HSE06 on r2SCAN geometries predicts that a Zn atom (neighbours O at 1.94, 2.02 and 2.04 Å; nearest metal Zn at 2.61 Å; 2.03 Å from the defect) with the most spin in its sphere at an O vacancy holding one H (charge 0; as H on metal; the missing O was bonded to 1 Ga and 3 Zn; nearest metals Ga at 2.0 Å, Zn at 2.0 Å, Zn at 2.3 Å, Zn at 2.4 Å and Ga at 3.6 Å) in non-crystalline Ga-Zn oxide of metal composition Ga:Zn = 1:2 (remark: not checked against measurements; a learned potential made the glass; the isotropic part lacks core polarization; this form is never the stable one in HSE06) has a zinc-67 isotropic hyperfine constant of 390 MHz, a ⁶⁷Zn hyperfine coupling Axx (smallest-magnitude principal value) of 377 MHz, an intermediate-magnitude principal value of the ⁶⁷Zn hyperfine tensor of 377 MHz and a principal ⁶⁷Zn hyperfine coupling constant of largest magnitude of 416 MHz.
r2SCAN predicts that a Zn atom (neighbours O at 1.92, 1.96, 2.05 and 2.08 Å; nearest metal Ga at 2.82 Å; 5.16 Å from the defect) at an O vacancy (charge +1; the missing O was bonded to 2 Ga and 1 Zn; nearest metals Ga at 1.9 Å, Zn at 2.2 Å, Ga at 2.7 Å, Ga at 3.1 Å and Ga at 3.3 Å) in amorphous Ga-Zn oxide (Ga:Zn = 2:1) (remark: not checked against measurements; a learned potential made the glass; the isotropic part lacks core polarization; this form is never the stable one in HSE06) has a zinc-67 isotropic hyperfine constant of 16.6 MHz, a ⁶⁷Zn hyperfine coupling Axx (smallest-magnitude principal value) of 15.7 MHz, an intermediate-magnitude principal value of the ⁶⁷Zn hyperfine tensor of 16.1 MHz and a principal ⁶⁷Zn hyperfine coupling constant of largest magnitude of 18.0 MHz.
LAK on r2SCAN geometries gives a Zn atom (neighbours O at 1.92, 2.00 and 2.01 Å; nearest metal Ga at 2.89 Å; 1.97 Å from the defect) at an O vacancy holding one H (charge 0; as H on metal; the missing O was bonded to 1 Ga and 2 Zn; nearest metals Zn at 1.8 Å, Ga at 1.9 Å, Zn at 2.0 Å, Zn at 2.7 Å and Zn at 3.3 Å) in amorphous InGaZnO4 (a-InGaZnO4) (remark: not checked against measurements; a learned potential made the glass; it may ionize in a larger cell; the isotropic part lacks core polarization; this form is never the stable one in HSE06) a zinc-67 isotropic hyperfine constant of 57.5 MHz, a ⁶⁷Zn hyperfine coupling Axx (smallest-magnitude principal value) of 49.9 MHz, an intermediate-magnitude principal value of the ⁶⁷Zn hyperfine tensor of 52.1 MHz and a principal ⁶⁷Zn hyperfine coupling constant of largest magnitude of 70.5 MHz.